Computed values

Crystal; Case; Theory; Remark; Result
cyclo[C(CHC)CH(O)CHCHCHCH]* → cyclo[C(CHC)CH(O)CHCCHCH]* + H* on Ru(10-11); -; rev-vdW-DF2; -; "breaking C-H bond distance at the TS 1.61 angstrom; rigid-slab imaginary frequency at the first-order saddle point, given as a positive number 883 cm^-1; Q_ads^TS (Bader, net) -1.56 e; ΔZPE‡ (forward) -0.17 eV"
reaction MoH2Cp2* + O* → MoH2(cyclo[CCHCHCHCH])(Cp)* + OH* on Mo(110) precovered with 11.4 O per nm²; 1.75 nm² cell; rev-vdW-DF2; "the layer has a lower arrangement that the search missed; the layer rearranges into a higher form than its reference, and a lower one may exist"; "breaking C-H bond distance at the TS 1.55 angstrom; hydrogen-oxygen distance in the activated complex (bond being formed) 1.23 angstrom; rigid-slab imaginary frequency at the first-order saddle point, given as a positive number 1546 cm^-1; Q_ads^TS (Bader, net) -0.89 e; ΔZPE‡ (forward) -0.18 eV"
the reaction Ir(CH2CHCHCH2)(Cp)* + O* → Ir(cyclo[CCHCHCHCH])(CH2CHCHCH2)* + OH* on Ir(111); -; rev-vdW-DF2; a lower path, on which other bonds change too, may exist; "breaking C-H bond distance at the TS 1.33 angstrom; hydrogen-oxygen distance in the activated complex (bond being formed) 1.40 angstrom; rigid-slab imaginary frequency at the first-order saddle point, given as a positive number 1067 cm^-1; Q_ads^TS (Bader, net) -0.41 e; ΔZPE‡ (forward) -0.10 eV"
reaction Rh(hfac)(CO)2* → Rh(CF3C(O)CC(CF3)O)(CO)2* + H* on Rh(111); hfac: hexafluoroacetylacetonate; rev-vdW-DF2; -; "breaking C-H bond distance at the TS 1.58 angstrom; rigid-slab imaginary frequency at the first-order saddle point, given as a positive number 881 cm^-1; Q_ads^TS (Bader, net) -0.91 e; ΔZPE‡ (forward) -0.17 eV"